[DD-r2SCANH] B-Nb2O5 (C2/c, No. 15): computed bandgap energy = 4.34 eV [experimental value: Nb2O5 (orthorhombic, Pbam): band gap 3.5 eV]
[r2SCAN] Ag2Zn3Ga2(100) (C2/m, No. 12), 8.6 Å thick film: workfunction = 4.33 eV
[rev-vdW-DF2] ZrNiAuAl, (10-10) surface slab, thickness ~11 Å, Pd replacing the outermost Au atoms: DOS within ~0.2 eV of EF = 0.717 states/eV per atom
[PBEsol] CaCuBi(010) (Pnma, No. 62), 6.9 Å thick film: average nearest-neighbor distance = 2.814 Å, extent of the slab's atomic coordinates along the surface normal = 5.046 Å, closest atom–atom distance = 2.693 Å
[optB88-vdW] HfI4 (P2/c, No. 13), Zr_{Hf} center, doped with 8.33% zirconium: computed largest spacing between adjacent energy levels near the Fermi level = 2.014 eV, computed energy separation between the highest filled and lowest empty states = 2.014 eV
[r2SCAN+D4] MgBi2F12 (P-1, No. 2), atomically thin sheet, 2-layer-thick film: conduction band minimum below the vacuum level = 7.62 eV
[PBEsol] Sc5AgSe8 (F-43m, No. 216): ΔHf = -1.48 eV per atom
[SCAN+rVV10] ordered Rb0.5K0.5ZnP(11-20) (P-3m1, No. 164), 10.1 Å thick film (remark: doubtful: it includes the strain energy of another functional's geometry): surface energy = 0.62 J/m2
[r2SCAN] HfCoIn5 (P4/mmm, No. 123), Al_{In} center (12-fold site), 1 out of 20: DOS within ~0.4 eV of EF = 0.434 states/eV per atom
[GLLB-SC] LiH2N (C2/c, No. 15), atomically thin sheet, 2-layer-thick film: CBM effective mass = 0.68 m0
[rVV10] Ta2WVS8 (Pmm2, No. 25): volume = 19.3 Å³/atom
[DD-r2SCANH] KLuO2 (R-3m, No. 166), neutral V_{O} center, supercell size: 28 atoms: computed largest spacing between adjacent energy levels near the Fermi level = 3.730 eV, computed energy separation between the highest filled and lowest empty states = 2.930 eV